Simulation summary

Calculations on cubic Zr3Te [Pm-3m] with HISS yield a D(E) averaged from about 0.2 eV below to about 0.2 eV above EF of 0.887 states/eV per atom.
Calculations on hexagonal Pt5Au [P-62m] (fixed Pt5Cu cell) with PBEsol yield a D(E) averaged from about 0.2 eV below to about 0.2 eV above EF of 1.605 states/eV per atom, an isotropically averaged Drude plasma energy of 6.122 eV, an intraband plasma energy for polarisation parallel to the c axis of 5.526 eV, a bulk resistivity × MFP, directional mean of 5.504 10⁻¹⁶ Ω m², a resistivity–mean free path product in the basal plane of 5.253 10⁻¹⁶ Ω m² and a c-axis resistivity–mean free path product of 6.086 10⁻¹⁶ Ω m².
Calculations on orthorhombic Hf2PdSi2 [Immm] (at 1.5 GPa) with LDA yield a D(E) averaged from about 0.2 eV below to about 0.2 eV above EF of 0.531 states/eV per atom.
Calculations on tetragonal Pd5ZnAs [P4/mmm] (fixed Pd5ZnP cell) with PBEsol yield a D(E) averaged from about 0.2 eV below to about 0.2 eV above EF of 0.404 states/eV per atom.
With r²SCAN, we obtain for NbVMo2 [Fm-3m] a D(E) averaged from about 0.2 eV below to about 0.2 eV above EF of 0.651 states/eV per atom, an average Fermi velocity of 6.839 10⁵ m/s, an isotropically averaged Drude plasma energy of 7.754 eV and a bulk resistivity × MFP, directional mean of 6.567 10⁻¹⁶ Ω m².
Calculations on tetragonal ThSiSe [I4/mmm] (+4.5% shear, axes [110] and [001]) with r²SCAN yield a D(E) averaged from about 0.2 eV below to about 0.2 eV above EF of 0.111 states/eV per atom, a total energy per atom referenced to zero strain of 9.108 meV per atom and a shear stress component of 2.738 GPa.
Calculations on tetragonal Ru3Al2Si [P4/mmm] (fixed Co3Al2Si cell) with LDA yield a D(E) averaged from about 0.2 eV below to about 0.2 eV above EF of 0.474 states/eV per atom.
With rSCAN, we obtain for trigonal Pd2CuAl3 [P-3m1] a D(E) averaged from about 0.2 eV below to about 0.2 eV above EF of 0.204 states/eV per atom.
With r²SCAN+rVV10, we obtain for Y3InN [Pm-3m] a D(E) averaged from about 0.2 eV below to about 0.2 eV above EF of 0.390 states/eV per atom.
With mBEEF, we obtain for Nb2Ir3 [Immm] a D(E) averaged from about 0.2 eV below to about 0.2 eV above EF of 0.815 states/eV per atom.
With HSE12s, we obtain for tetragonal CaInN [P4/nmm] a D(E) averaged from about 0.2 eV below to about 0.2 eV above EF of 0.100 states/eV per atom.
With LDA, we obtain for orthorhombic WMoGe2Si2 [Amm2] a D(E) averaged from about 0.2 eV below to about 0.2 eV above EF of 0.138 states/eV per atom.
Calculations on Co5Pd [P-3m1] with MVS yield a D(E) averaged from about 0.2 eV below to about 0.2 eV above EF of 0.979 states/eV per atom, a spin polarisation of the electronic states near the Fermi level of -73.70 % and a largest local spin magnetic moment μ_spin of 1.978 Bohr magnetons.
Calculations on rhombohedral VPbO2 [R-3m] with LDA yield a D(E) averaged from about 0.2 eV below to about 0.2 eV above EF of 0.991 states/eV per atom, an average Fermi velocity of 2.173 10⁵ m/s, a spin polarisation of the electronic states near the Fermi level of 88.71 % and a largest local spin magnetic moment μ_spin of 1.490 Bohr magnetons.
With rev-vdW-DF2, we obtain for trigonal Ta4W2Ru3 [P-3m1] a D(E) averaged from about 0.2 eV below to about 0.2 eV above EF of 0.934 states/eV per atom.
With SCAN, we obtain for tetragonal W2GaSi3 [P4mm] a D(E) averaged from about 0.2 eV below to about 0.2 eV above EF of 0.319 states/eV per atom.